Simulation summary

With WC, we obtain for ReMoO6 in P4/nmm (remark: doubtful: it includes the strain energy of another functional's geometry) an E − E(P4212 ordering) of -12.29 meV atom⁻¹.